Simulation summary

At the HSE06-D3(BJ)//r2SCAN+rVV10 with a ωB97M-V cluster correction level, the etch step (*Si)2(*SiH)Si(CH3) + HCl(g) → (*Si)2SiCl(CH3) + *SiH2 (HCl breaking the Si-Si dimer bond) on H/Si(100)-(2×1) with H-Si-Si-H dimers (in-plane cell area of 1.18 nm²) (remark: not checked against measurements) shows an E_ads of the reactant (negative if bound) of -0.14 eV and a ΔE_rxn from isolated reactants to product of -0.81 eV.